Computed values

We ran r²SCAN on ZnSb2 (P43212) and found that its a-axis length is 5.947 Å and its lattice parameter c is 21.16 Å.
We ran HSE on InCdTiCl6 (P312) and found that its a-axis length is 6.686 Å, its lattice parameter c is 6.969 Å, its volumetric mass density is 3.002 g/cm³, its average nearest-neighbor distance is 2.551 Å and its minimum distance between any two atoms is 2.439 Å.
We ran r²SCAN on the point defect W_Sn in α-PbO2-type tin dioxide (Pbcn) (substitution level 1/8) and found that its a-axis length is 4.717 Å, its b-axis lattice constant is 5.734 Å, its lattice parameter c is 5.268 Å, its doped-site bond distance d_avg, averaged over the 6 nearest neighbours is 2.029 Å and its change in average atomic volume is 0.083 %.
We ran r²SCAN on Mg7In (Fm-3m) and found that its a-axis length is 8.970 Å.